DFT results

crystal	symmetry	system	method	remark	result	experiment
MgRh<sub>4</sub>Zn<sub>2</sub>Ge	P4/mmm	-	DFT (PBEsol)	-	volume 13 Å³ per atom	-
BaYPt<sub>2</sub>P<sub>2</sub>	P-3m1	neutral vacant Ba site (VBa), 24 atoms per supercell	r2SCAN meta-GGA	-	density of states within about 0.4 eV of the Fermi level 0.502 states/eV per atom	-
Ca<sub>2</sub>MnBr<sub>6</sub>	-	substitutional Se on the Br site (SeBr) (next to 2 Ca and 1 Mn) in a sheet, 1/18 substitution	DFT (PBEsol)	-	net spin moment of the cell 14 μB; largest spin moment on one atom 4.479 μB	-
GaAl5N5P	R3	As substituting for N (site 2 of 3), 1 in 10	r2SCAN meta-GGA	-	lattice constant a 5.744 Å; lattice constant c 16.10 Å; mean distance from the doped site to its 4 nearest neighbours 2.317 Å; change in volume per atom 7.147 %	-
InAlGaAs<sub>2</sub>Sb	P1	-	PET-OMAD-S (machine-learned potential)	-	shear modulus (Hill average) 28.48 GPa; Young's modulus (Hill average) 72.90 GPa; highest zone-centre vibration of the computed cell 336.0 cm⁻¹; energy of mixing from InAl2As2Sb and InGa2As2Sb in the Cm structure 1.477 meV/atom; Poisson's ratio (Hill average) 0.280; Vickers hardness (empirical estimate) 4.301 GPa	-
Ni<sub>3</sub>Sn<sub>2</sub>	C2/m	-	r2SCAN meta-GGA	-	lattice constant a 9.040 Å; lattice constant b 5.219 Å; lattice constant c 7.180 Å	-
TiWCu	-	(100)-oriented slab, approximately 8 Å thick, indexed in the ordered unit cell, with Pt on the outermost Cu sites	N12	-	work function 3.7 eV	-
ZrMoGe	Pnma	(001) slab, film 12.4 angstroms in thickness	HSE12s	doubtful: it includes the strain energy of another functional's geometry	surface energy 2.5 J/m²	-
BaSn<sub>3</sub>O<sub>4</sub>	P-62c	-	MACE-MPA-0 (machine-learned potential)	-	shear modulus (Hill average) 18.64 GPa; Young's modulus (Hill average) 48.44 GPa; elastic constant C11 51.60 GPa; elastic constant C12 34.74 GPa; elastic constant C13 21.97 GPa; elastic constant C33 111.2 GPa	-
HfZrAg<sub>2</sub>	P4mm	(110) slab, film 9.7 angstroms in thickness	HSE06 hybrid DFT	doubtful: it includes the strain energy of another functional's geometry	surface energy 1.7 J/m²	-
HfTi<sub>3</sub>C<sub>2</sub>N<sub>2</sub>	Pmmm	neutral vacant N site (VN) (next to 2 Hf and 4 Ti), vs. pure elements, 32 atoms/cell	PET-OMAD-S (machine-learned potential)	-	defect formation energy 3.3 eV	-
tetragonal silver indium diselenide	-	substitutional Sn on the In site (SnIn), 1/8 substitution	mBJ	-	computed widest gap near the Fermi level 0.584 eV; computed gap between filled and empty levels 0.000 eV	undoped AgInSe2 (chalcopyrite, I-42d): band gap 1.2 eV (298 K)
Ta<sub>2</sub>W	-	(001)-oriented slab, around 10 angstroms thick, outermost tantalum swapped out for vanadium	HSEsol	-	computed band gap 0.0 eV	-
Ba<sub>2</sub>CdTeO<sub>6</sub>	Fm-3m	(110) slab, film 5.9 angstroms in thickness	HISS+SOC	-	ionization potential 7.1 eV	-
CsNiAs	P-1	-	r2SCAN meta-GGA	-	computed band gap 0.0 eV	-
Cr<sub>4</sub>Sn	I4/m	-	HSE06 hybrid DFT	-	computed band gap 0.0 eV	-